Simulation summary

At the RPBE//r²SCAN+rVV10 level, the reaction O-SiH2(NEt2)* + H2O → O-SiH(NEt2)(OH)* + H2 (co-reactant's ligand exchange; following O-H* + SiH2(NEt2)2 → O-SiH2(NEt2)* + HNEt2; the grafted Si is bonded to one O of the surface) on (101)-oriented alpha-cristobalite SiO2 with a silanol number of 4.9 OH/nm2 (all single silanols) (slab area 1.63 nm² per cell) (remark: r2SCAN+rVV10 missed its lab check on barriers; a higher saddle may lie on the way) shows an activation barrier (from the adsorbed state) of 1.66 eV, a transition-state energy (relative to the separated reactants) of 1.34 eV and a reverse barrier (from the adsorbed products) of 1.26 eV.

According to hybrid DFT (HSE06), W on Hf's site beside a vacancy of S in free-standing monolayer 1T-HfS2 (remark: depends on the cell's size; not checked against measurements) has a formation energy when neutral (from bcc W, hcp Hf and α-S) of 7.49 eV.

At the hybrid DFT (HSE06) level, substitutional C on the Si site near the SiO2/4H-SiC(1-100) interface (5.8 Å into the amorphous SiO2 from interface 1, at a site bonded to 4 O, Fermi level at the VBM of 4H-SiC, against graphite and Si) (remark: one site in one model; includes a wider rearrangement of the stack; not converged with the cell's size; not checked against measurements) shows a formation energy (charge 0) of 7.38 eV.

According to LDA on r²SCAN+rVV10 geometries, a free-standing Hf0.5Zr0.5O2 slab (parent phase: polar orthorhombic Pca21, orientation: (101), cation layers: 8) (spontaneous polarization along c, Hf/Zr/Hf/Zr plane sequence, top and bottom surfaces each with 1 HCl added per 37 Å²) (remark: not checked against measurements) has an energy of the crystal that it was cut from relative to the bulk monoclinic (P21/c) phase of 43.3 meV per cation.